With PBE+D3(BJ), we obtain for Rb3Ge3Br2ClI6 (space group Cm) a directional harmonic mean hole mass ⟨1/mh*⟩⁻¹ of 0.078 m_0.

Calculations on Sn2GeSi21 (space group Cm) with PW91 (remark: doubtful: the gap is so narrow that the bands may be inverted) yield a directional harmonic mean hole mass ⟨1/mh*⟩⁻¹ of 0.236 m_0.

With DFT-LDA, we obtain for a sheet of 4H-CdI2 (space group P63mc) (1 layer) a directional harmonic mean hole mass ⟨1/mh*⟩⁻¹ of 0.651 m_0.

Calculations on Mg2BeCd2Te5 (space group R3m) with GGA-PBE yield a directional harmonic mean hole mass ⟨1/mh*⟩⁻¹ of 0.322 m_0, a Hill shear modulus of 13.92 GPa, a VRH Young's modulus of 37.12 GPa, an elastic constant C11 of 55.37 GPa and an elastic constant C12 of 26.59 GPa.

With DFT-LDA, we obtain for indium gallium scandium oxide (InGaSc2O6) (space group No. 146) (remark: doubtful) a directional harmonic mean hole mass ⟨1/mh*⟩⁻¹ of 2.087 m_0.

With r2SCAN+D3(BJ), we obtain for a sheet of BiBr3 (space group C2/m) (1 layer) (remark: doubtful) a directional harmonic mean hole mass ⟨1/mh*⟩⁻¹ of 2.716 m_0.

Calculations on a two-dimensional crystal of 1T-HfS2 (space group No. 164) (5L) with PBE+D3(BJ) (remark: doubtful) yield a directional harmonic mean hole mass ⟨1/mh*⟩⁻¹ of 3.798 m_0.

With r²SCAN, we obtain for laffittite (AgHgAsS3) a directional harmonic mean hole mass ⟨1/mh*⟩⁻¹ of 1.002 m_0.

Calculations on B4P2AsSb (space group No. 25) with GGA-PBEsol yield a directional harmonic mean hole mass ⟨1/mh*⟩⁻¹ of 0.264 m_0.

With rVV10, we obtain for CaFCl (space group P3m1) a directional harmonic mean hole mass ⟨1/mh*⟩⁻¹ of 2.213 m_0.

Calculations on BiSbSe2Te (space group No. 160) with r2SCAN+rVV10 yield a directional harmonic mean hole mass ⟨1/mh*⟩⁻¹ of 0.300 m_0.

With GGA-PBEsol, we obtain for Mg2AsI (space group No. 160) (remark: doubtful) a directional harmonic mean hole mass ⟨1/mh*⟩⁻¹ of 0.314 m_0.